Computed values

Q: What does DFT (PBEsol) give for cubic GaIrRuV [F-43m, #216]?
A: The enthalpy of formation is -0.42 eV atom⁻¹.

Task: estimate the OFR2 result for tetragonal InZn5Te [P4/mmm, #123].
Answer: enthalpy of formation 0.11 eV atom⁻¹

Task: estimate the rVV10 result for Ga4BiSb3 [I4mm].
Answer: enthalpy of formation 0.03 eV atom⁻¹

Task: estimate the DFT (PBEsol) result for monoclinic AlGa2InSbP3 [Pm, #6].
Answer: enthalpy of formation -0.28 eV atom⁻¹

Task: estimate the SevenNet-l3i5 (machine-learned potential) result for tetragonal AgRbC2 [P4/mmm, #123].
Answer: enthalpy of formation 0.29 eV atom⁻¹

Q: What does DFT (PBEsol) give for Ta3NbCo2 [Fmm2]?
A: The enthalpy of formation is -0.25 eV atom⁻¹.

Task: estimate the PET-OMAD-S (machine-learned potential) result for hexagonal Cd2La [P6/mmm, #191].
Answer: enthalpy of formation -0.38 eV atom⁻¹

Q: What does HSE06 hybrid DFT give for MoPtZn [P4mm]?
A: The enthalpy of formation is -0.22 eV atom⁻¹.

Task: estimate the HSE06 hybrid DFT result for tetragonal AlSr3O4F [I4/mcm, #140] (remark: doubtful: it includes the strain energy of another functional's geometry).
Answer: enthalpy of formation -3.15 eV atom⁻¹

Task: estimate the DFT (PBEsol) result for tetragonal PtRh5 [P4/mmm, #123].
Answer: enthalpy of formation -0.01 eV atom⁻¹

Q: What does r2SCAN+SOC give for orthorhombic Pb4SeTe3 [Pmmm, #47] (remark: doubtful: it includes the strain energy of another functional's geometry)?
A: The enthalpy of formation is -0.44 eV atom⁻¹.

Q: What does HSE06 hybrid DFT give for hexagonal Co2Si [P-62m, #189]?
A: The enthalpy of formation is -0.28 eV atom⁻¹.
In experiments on Co2Si (Pnma), the formation enthalpy is -117.2 kJ/mol (298 K).

Task: estimate the MACE-MPA-0 (machine-learned potential) result for CsScO2 [P63/mmc].
Answer: enthalpy of formation -2.66 eV atom⁻¹

Q: What does BLYP give for SrMg4S5 [C2/m] (remark: doubtful: it includes the strain energy of another functional's geometry)?
A: The enthalpy of formation is -1.61 eV atom⁻¹.

Q: What does DFT (PBEsol) give for antiperovskite ZnCu3N?
A: The enthalpy of formation is 0.27 eV atom⁻¹.

Q: What does MACE-MPA-0 (machine-learned potential) give for orthorhombic Al2Ga4N3P3 [C222, #21]?
A: The enthalpy of formation is -0.44 eV atom⁻¹.

Q: What does PET-OMAD-S (machine-learned potential) give for Ga3BP4 [P-4m2]?
A: The enthalpy of formation is -0.26 eV atom⁻¹.

Q: What does DFT-LDA give for tetragonal Cu3TaTi4 [P4/mmm, #123] (remark: doubtful: it includes the strain energy of another functional's geometry)?
A: The enthalpy of formation is -0.03 eV atom⁻¹.

Q: What does HSE06 hybrid DFT give for monoclinic Nb2Ta2Hf [C2/m, #12]?
A: The enthalpy of formation is 0.07 eV atom⁻¹.

Q: What does rev-vdW-DF2 give for tetragonal TaTiSb [I4/mmm, #139]?
A: The enthalpy of formation is -0.25 eV atom⁻¹.

Task: estimate the DFT (PBEsol) result for rhombohedral NbScSr2O6 [R-3, #148].
Answer: enthalpy of formation -3.22 eV atom⁻¹

Q: What does r2SCAN meta-GGA give for cubic SnAgNa2 [F-43m, #216]?
A: The enthalpy of formation is -0.17 eV atom⁻¹.

Q: What does r2SCAN+rVV10 give for orthorhombic FeLiF4 [Cmmm, #65]?
A: The enthalpy of formation is -2.81 eV atom⁻¹.

Q: What does PET-MAD-S 1.6 (machine-learned potential) give for monoclinic AlCdSiN3 [P2_1, #4]?
A: The enthalpy of formation is -1.05 eV atom⁻¹.